First-principles data

Q: What does optB88-vdW//rev-vdW-DF2 give for the elementary step *SiHOC(CH₃)(CHC(CH₃)(O)) → *acac + *SiH over RuSi(110) (CsCl-type, Ru/Si-terminated) (acac: acetylacetonate) (remark: not checked against measurements)?
A: The reaction energy with each species adsorbed separately is 0.64 eV.

Task: estimate the r2SCAN+rVV10 result for the reaction Ru(dmbd)(CO)3 → Ru(CO)3* + dmbd* (Ru(dmbd)(CO)3 = tricarbonyl(2,3-dimethylbutadiene)ruthenium) at a full inhibitor layer of ethanol (bound by EtOH → C2H5O* + ½ H2; 6.7 per nm²), less one molecule per cell, on bare TiN(100) (1.78 nm² cell) (remark: not checked against measurements; a structure isn't fully relaxed; from a constrained structure, not a true saddle; its electronic state is in doubt).
Answer: activation energy from the adsorbed state 2.42 eV

Task: estimate the r2SCAN+rVV10 result for the reaction O-H* + HfCl4 → O-HfCl3* + HCl at a full inhibitor layer of (dimethylamino)trimethylsilane (bound by SiMe3(NMe2) + H* → SiC3H9* + C2H7N; 2.8 per nm²) on amorphous SiO₂ surface bearing 4.1 OH groups per nm² (slab cell with a surface area of 1.45 nm²) (remark: one patch of a glass that a learned potential made; the slab has a lower form).
Answer: transition-state H–Cl distance (reacting atoms) 1.36 angstrom, transition-state Hf–O distance (reacting atoms) 2.05 angstrom, transition-state O–H distance (reacting atoms) 1.55 angstrom and transition-state Hf–Cl distance (reacting atoms) 2.87 angstrom

Q: What does LAK on r2SCAN geometries give for an In atom (bonded to 5 O; to 6 O without the defect; 2.57 Å from the defect) at an O vacancy (charge +2; the missing O was bonded to 4 In; nearest metals In at 2.4 Å, In at 2.5 Å, In at 2.6 Å, In at 3.1 Å and In at 3.2 Å) in amorphous indium-gallium oxide (3:1 In:Ga) (remark: such values missed their lab check, which had only other elements; a learned potential made the glass; includes a lasting rearrangement of the glass)?
A: The ¹¹⁵In C_Q is -195 MHz.